Computed values

With r2SCAN, we obtain for C in an interstitial position in Cu (#225) (at the lowest point of the migration energy curve) (remark: the same calculation in PBEsol missed its lab check) an elastic dipole P, with P_ij = P δ_ij (positive for expansion of the host) of 9.5 eV.
With DD-r2SCAN, we obtain for a substitutional Fe impurity in diamond cubic Si (#227) (global-minimum configuration found for each charge state) an isotropic elastic dipole in charge state -1 with the Fermi level at the VBM (positive for lattice expansion) of 1.5 eV.
With PBEsol, we obtain for a vacancy on the Si sublattice in CaF2-type NiSi2 (remark: not checked against measurements) an elastic dipole P, with P_ij = P δ_ij (positive for expansion of the host) of -8.4 eV.
With DD-r2SCAN, we obtain for interstitial W in zinc-blende GaAs (F-43m) (in its lowest form at each charge) an isotropic elastic dipole in charge state 0 (positive for lattice expansion) of 3.5 eV.
Calculations on a substitutional Au impurity in body-centered cubic Mo with PBEsol (remark: this method missed its lab check) yield an elastic dipole P, with P_ij = P δ_ij (positive for expansion of the host) of 2.6 eV.
With r2SCAN, we obtain for a Rh dopant on a Si site in 3C-SiC (global-minimum configuration found for each charge state) (remark: not checked against measurements) an isotropic elastic dipole in charge state +1 with the Fermi level at the VBM (positive for lattice expansion) of 6.3 eV.
With PBEsol, we obtain for a substitutional Zn impurity in Ag (#225) (remark: this method missed its lab check) an elastic dipole P, with P_ij = P δ_ij (positive for expansion of the host) of -1.8 eV.
Calculations on a substitutional Ti impurity in face-centered cubic Ir with PBEsol (remark: this method missed its lab check) yield an elastic dipole P, with P_ij = P δ_ij (positive for expansion of the host) of 0.6 eV.
With RPBE, we obtain for a vanadium dopant on a Ni site in B2 NiAl (#221) (remark: not checked against measurements) an elastic dipole P, with P_ij = P δ_ij (positive for expansion of the host) of 6.1 eV.
With HSE06, we obtain for Ar in an interstitial position in zinc-blende Si0.5Ge0.5 (atomically ordered alloy, minimum-energy site along the migration pathway) (remark: not checked against measurements) an isotropic elastic dipole in charge state 0 (positive for lattice expansion) of 13.9 eV.
With HSE06, we obtain for Hg on Mg's site in MgO (Fm-3m) (in its lowest form at each charge) (remark: not checked against measurements) an isotropic elastic dipole in charge state 0 (positive for lattice expansion) of 12.6 eV.
Calculations on a substitutional Cr impurity in bcc W with PBEsol (remark: this method missed its lab check) yield an elastic dipole P, with P_ij = P δ_ij (positive for expansion of the host) of -7.7 eV.
With r2SCAN, we obtain for a W–vacancy defect pair (W_Nb–V_Nb) in Nb (#229) (at the lowest point of the migration energy curve) (remark: a rival form or path lies close; the same calculation in PBEsol missed its lab check) an elastic dipole P, with P_ij = P δ_ij (positive for expansion of the host) of -11.0 eV.
Calculations on a Sb dopant on a Si site in CaF2-type CoSi2 with RPBE (remark: not checked against measurements) yield an elastic dipole P, with P_ij = P δ_ij (positive for expansion of the host) of 11.4 eV.
Calculations on Fe on Al's site in B2 RuAl (Pm-3m) with RPBE (remark: not checked against measurements) yield an elastic dipole P, with P_ij = P δ_ij (positive for expansion of the host) of -1.6 eV.
Calculations on a P-on-In antisite in ZB InP (global-minimum configuration found for each charge state) with r2SCAN yield an isotropic elastic dipole in charge state +2 with the Fermi level at the VBM (positive for lattice expansion) of -5.2 eV.
With RPBE, we obtain for Ta on Sc's site in L12 Al3Sc (Pm-3m) (remark: not checked against measurements) an elastic dipole P, with P_ij = P δ_ij (positive for expansion of the host) of -3.8 eV.
With PBEsol, we obtain for a Co dopant on a Ti site in delta-TiN (remark: not checked against measurements) an elastic dipole P, with P_ij = P δ_ij (positive for expansion of the host) of -1.9 eV.
With HSE06, we obtain for Mg in an interstitial position in cubic BAs (at the lowest point of the migration energy curve) (remark: not checked against measurements) an isotropic elastic dipole in charge state +2 with the Fermi level at the VBM (positive for lattice expansion) of 15.8 eV.
Calculations on a substitutional Au impurity in face-centered cubic Pt with PBEsol (remark: this method missed its lab check) yield an elastic dipole P, with P_ij = P δ_ij (positive for expansion of the host) of 3.2 eV.
With PBEsol, we obtain for a substitutional P impurity in alpha-Al (remark: this method missed its lab check) an elastic dipole P, with P_ij = P δ_ij (positive for expansion of the host) of -1.3 eV.
With PBEsol, we obtain for interstitial Cu in zinc-blende ZnS (F-43m) (in the lowest form on its migration path) (remark: not checked against measurements) an isotropic elastic dipole in charge state +1 with the Fermi level at the VBM (positive for lattice expansion) of 5.6 eV.
Calculations on Nb on Ta's site in Ta (Im-3m) with PBEsol (remark: this method missed its lab check) yield an elastic dipole P, with P_ij = P δ_ij (positive for expansion of the host) of -0.2 eV.
Calculations on a substitutional Ru impurity in fcc Au with PBEsol (remark: this method missed its lab check) yield an elastic dipole P, with P_ij = P δ_ij (positive for expansion of the host) of -3.8 eV.